First-principles data

A surface In atom (bonded to 5 O, and to Cl of the adsorbate; 1.1 Å below the adsorbate-free surface's top heavy atom; one of 3 alike) beside reacted ZrCl4 (split into Cl3Zr (on In and O) and Cl (on In)) on bare bixbyite In2O3(111) (coverage 0.56 per nm²) was studied in r2SCAN ΔSCF on r2SCAN+rVV10 geometries (remark: its lab check passed, but had no case like this; other products may be lower), where its core-level In 3d5/2 binding-energy shift (relative to the substrate's own line) equals 0.47 eV, its initial-state part of the In 3d5/2 shift (relative to the substrate's own line) equals 0.44 eV and its final-state (screening) part of the In 3d5/2 shift (relative to the substrate's own line) equals 0.03 eV.

Within r2SCAN ΔSCF on r2SCAN+rVV10 geometries, an In atom (in C2H6In; bonded to 2 C, and to 3 W of the surface) of the adsorbed product of the step InMe3 → InMe2* + Me* on O(2×1)/W(110) with threefold-hollow adsorption at θ_O = 0.5 (coverage 0.88 per nm²) (remark: not checked against measurements; the product may have lower forms) is found to have a core-level In 3d5/2 binding-energy shift (relative to In bonded to 3 C in gaseous InMe3, after adding the adsorbate-free surface's work function) of -1.37 eV, an initial-state part of the In 3d5/2 shift (relative to In bonded to 3 C in gaseous InMe3, after adding the adsorbate-free surface's work function) of 1.36 eV and a final-state (screening) part of the In 3d5/2 shift (relative to In bonded to 3 C in gaseous InMe3, after adding the adsorbate-free surface's work function) of -2.73 eV.

An In atom (in ClHInO; bonded to O and Cl, and to 3 O of the surface) of the adsorbed product of the step O-InCl2* + H2O → O-InCl(OH)* + HCl (earlier: InCl3 monomer binds at O-H and loses Cl as HCl) on amorphous InGaZnO4 with 6.9 OH per nm² (coverage 0.86 per nm²) was studied in PBEsol ΔSCF on r2SCAN+rVV10 geometries (remark: its lab check passed, but had no case like this; one small patch, and a learned potential made the glass; the surface is metastable, as it has a lower form; the product may have lower forms), where its core-level In 3d5/2 binding-energy shift (relative to the substrate's own line) equals 0.91 eV.

An In atom (in C4H10InO3; bonded to O and C, and to 2 O of the surface) of the adsorbed product of the step O-InEt2* + O3 → O-InEt(OOOEt)* (earlier: InEt3 binds at O-H and loses Et as C2H6) on silanol-terminated SiO<sub>2</sub> (α-cristobalite, (101) face) with 4.9 single ≡Si–OH sites per nm² (coverage 0.61 per nm²) was studied in HSE06 ΔSCF on r2SCAN+rVV10 geometries (remark: not checked against measurements; the product may have lower forms), where its core-level In 3d5/2 binding-energy shift (relative to In bonded to 3 C in gaseous InEt3) equals 0.85 eV.

An In atom (bonded to 3 C, and to N of the surface) of intact adsorbed InMe3 on pristine GaN (10-10) facet (coverage 1.01 per nm²) was studied in HSE06 ΔSCF on r2SCAN+rVV10 geometries (remark: not checked against measurements; at best metastable, as a reacted form is lower), where its core-level In 3d5/2 binding-energy shift (relative to In bonded to 3 C in gaseous InMe3) equals -1.89 eV.